DFT results

DFT (r2SCAN) run on Ba2CeBiO6 (space group P-1, #2) finished: crystal density = 7.06 g/cm^3, energy relative to competing phases = 11 meV/atom, atomization energy per atom = 5.44 eV/atom
DFT (r2SCAN) run on Ni18Ge7Si2 (space group P-6m2, #187) finished: E_form = -0.28 eV/atom
r2SCAN+rVV10 run on ordered ZnTe0.75Se0.25 (space group P-43m, #215) finished: B_0 = 55 GPa
DFT (r2SCAN) run on Y3Pd15Bi2 (space group P4/mmm, #123) finished: crystal density = 11.02 g/cm^3, energy relative to competing phases = 7 meV/atom, atomization energy per atom = 4.54 eV/atom, density of states at the Fermi energy = 0.34 per eV per atom
HSE06+D3 run on Mg3Al2O3N2 (space group R3m, #160) finished: E_form = -2.33 eV/atom
DFT (r2SCAN) run on (21-30)-oriented Y6MoSb2 surface (space group P-62m, #189) finished: surface formation energy = 0.96 J/m^2
DD-r2SCANH with spin-orbit coupling run on RbK3Cu12Se8 (space group Pm, #6) finished: calculated electronic band gap = 1.10 eV
DFT (r2SCAN) run on KPb2BiSe4 (space group R-3m, #166) finished: magnetization M = 0.00 μB per atom